Calculations on Sc2Zr2BiAs in I4mm with r2SCAN meta-GGA yield a lightness in the CIE L*a*b* color space of 73, an a* of 2, a CIELAB b* of 7 and a CIELAB chroma of 7. Calculations on CaPdIn6 in P4/mmm with r2SCAN meta-GGA yield a main component Vzz of the EFG tensor at Ca of 1.37 ×10²¹ V/m², a ηQ(Ca) of 0.00, an abs(CQ) for Ca of 1.35 MHz, a frequency of the uppermost Ca NQR line of 0.289 MHz, a main component Vzz of the EFG tensor at Pd of -0.91 ×10²¹ V/m² and a ηQ(Pd) of 0.00. Calculations on NaAgS2O3·H2O in Pc with r2SCAN meta-GGA yield a single-crystal elastic constant C44 of 14.9 GPa, a single-crystal elastic constant C55 of 13.3 GPa, a single-crystal elastic constant C66 of 10.9 GPa, a single-crystal elastic constant C15 of -4.6 GPa, a single-crystal elastic constant C25 of 0.7 GPa and a single-crystal elastic constant C35 of 1.6 GPa. With r2SCAN meta-GGA, we obtain for YAu3 in Pmmn an imaginary part of the dielectric constant due to interband transitions at 3 eV of 6.7 and an imaginary part of the dielectric constant due to interband transitions at 5 eV of 7.5. With r2SCAN meta-GGA, we obtain for Ta4AuC2As in P-6m2 a DOS(EF) (with SOC) of 0.28 per eV per atom. Calculations on ScAgAu4 in C2/m with r2SCAN meta-GGA yield an imaginary part of the dielectric constant due to interband transitions at 3 eV of 13 and an imaginary part of the dielectric constant due to interband transitions at 5 eV of 6.9. Calculations on HfPd7P2 in I4/mmm with r2SCAN meta-GGA yield a single-crystal elastic constant C11 of 246 GPa, a single-crystal elastic constant C12 of 159 GPa, a single-crystal elastic constant C13 of 136 GPa, a single-crystal elastic constant C33 of 276 GPa, a single-crystal elastic constant C44 of 63.0 GPa and a single-crystal elastic constant C66 of 64.3 GPa. With r2SCAN meta-GGA, we obtain for Sc3CuC4 in Immm a mean atoms-in-molecules (AIM) basin volume for Sc of 9.7 Å³, a mean atoms-in-molecules (AIM) basin volume for Cu of 12.9 Å³ and a mean atoms-in-molecules (AIM) basin volume for C of 12.4 Å³. With GW (G0W0@r²SCAN), we obtain for Ba3W2O9 in R-3c a computed band gap of 5.64 eV. Calculations on ordered LaGa3.5Al0.5 in P-4m2 with r2SCAN meta-GGA yield a lightness in the CIE L*a*b* color space of 83, an a* of 1, a CIELAB b* of 0.00 and a CIELAB chroma of 1. With r2SCAN meta-GGA, we obtain for ordered Sr2MgW0.6Mo0.4O6 in I4/m a mean atoms-in-molecules (AIM) basin volume for Sr of 15.8 Å³, a mean atoms-in-molecules (AIM) basin volume for Mg of 4.4 Å³, a mean atoms-in-molecules (AIM) basin volume for W of 8.3 Å³, a mean atoms-in-molecules (AIM) basin volume for Mo of 8.2 Å³ and a mean atoms-in-molecules (AIM) basin volume for O of 13.2 Å³. Calculations on K2UMoO6(IO3)2 in P21/c with HSE06 hybrid DFT yield a computed lowest direct bandgap of 3.88 eV and a computed Eg^SOC of 3.66 eV. With r2SCAN meta-GGA, we obtain for Er2CoSi2 in C2/m a single-crystal elastic constant C46 of 2.1 GPa. With r2SCAN meta-GGA, we obtain for ErNi3Al9 in R32 a Drude plasma frequency of 3.35 eV, a root-mean-square Fermi velocity of 6.47 ×10⁵ m/s, a product of resistivity and mean free path of 29.2 ×10⁻¹⁶ Ω m², a ħω_p,min of 3.07 eV, a largest principal value of ωp of 3.48 eV and a ρλ product along the best axis of 27.3 ×10⁻¹⁶ Ω m². With r2SCAN meta-GGA, we obtain for Y2Ga7 in P-3m1 a cell volume per atom of 18.9 Å3/atom. Calculations on CuBF4 in P21/c with r2SCAN meta-GGA yield a shear modulus of 10.0 GPa, a tensile modulus of 25.3 GPa, a negative ratio of transverse to axial strain of 0.26, a mass density of 3.51 g/cm³, a B of 16.3 GPa and a Ranganathan–Ostoja-Starzewski anisotropy index of 1.8. With r²SCAN+rVV10, we obtain for La4GaTe2Se in P2/m a Drude plasma frequency of 2.83 eV, a root-mean-square Fermi velocity of 4.46 ×10⁵ m/s, a product of resistivity and mean free path of 29.2 ×10⁻¹⁶ Ω m², a ħω_p,min of 2.69 eV, a largest principal value of ωp of 2.98 eV and a ρλ product along the best axis of 28.0 ×10⁻¹⁶ Ω m². Calculations on K4V2O5Se2 in C2/m with r²SCAN shifted to the HSE06 gap yield a computed absorption threshold measured from the band-gap energy of 0.19 eV, a direct optical absorption onset E_onset at 10 μm⁻¹ of 2.69 eV, an α_dir(589 nm) of 0.00 per μm and a theoretical maximum power conversion efficiency of a 0.5 μm thick solar cell from direct absorption of 12.7 %. Calculations on ZnAu2SiTe4 in I-42m with r²SCAN+rVV10 yield a real permittivity ε′ at 633 nm of 11 and an imaginary relative permittivity (2nk) at 633 nm of 6.2. With r2SCAN meta-GGA, we obtain for Ca2Co5Si4 in Fmmm a total magnetic moment per atom of 0.00 μB per atom. Calculations on Y3Ni2PdAl3 in P-62m with r2SCAN meta-GGA yield a (ρλ)_max (worst transport axis) of 17.9 ×10⁻¹⁶ Ω m². Calculations on ordered AgGa0.5Al0.5Se2 in I-4 with GW (G0W0@r²SCAN) yield a computed band gap of 2.04 eV. With r²SCAN+rVV10 shifted to the HSE06 gap, we obtain for K3Ca2NpSe6 in C2/m a n(589 nm) at 16° from the a axis of 2.38, an index of refraction at 589 nm for light polarized 34° from the c-axis of 2.47 and a refractive index at 589 nm for light polarized along b of 3.29. With r2SCAN meta-GGA, we obtain for Mg4Pd5In in P4/mmm a (ρλ)_max (worst transport axis) of 11.1 ×10⁻¹⁶ Ω m².